First-principles data

We ran PBEsol+D3 on ordered Ba0.25Sr0.5Ca0.25S (Cmmm) (remark: doubtful) and found that its CBM effective mass is 0.39 m₀.
We ran DFT (r2SCAN) on Ti3Pt3Ge2Si (Imm2) (biaxially strained by -0.8% in the (001) plane) (remark: doubtful) and found that its CBM effective mass is 0.54 m₀.
When ordered K0.5Li1.5S (R-3m) is calculated with DFT (PBEsol) (remark: without LO-TO splitting), the highest phonon wavenumber at q = 0 (without LO–TO splitting) is 457 cm⁻¹.
When ordered BeCd0.5Hg0.5Se2 (I-42m) is calculated with DFT (PBEsol), the Debye temperature ΘD from the average sound velocity is 248.2 K.
We ran mBJ on RhBiSe (P213) (at 3 GPa) and found that its directional harmonic mean hole mass ⟨1/mh*⟩⁻¹ is 0.332 m₀.
We ran DFT (PBEsol) on AgIn5 (Cmmm) and found that its lowest optical phonon frequency at Γ (imaginary shown as negative) is 32.67 cm⁻¹.
When Sc2Ti2O7 (Fd-3m) is calculated with BLYP, the calculated band gap is 2.49 eV.
We ran DFT (PBEsol) on UFe4Si4 (I4/m) (+2.4% biaxial strain in the (001) plane) (remark: not the ground state) and found that its magnetic moment per atom is 0.26 Bohr magnetons per atom.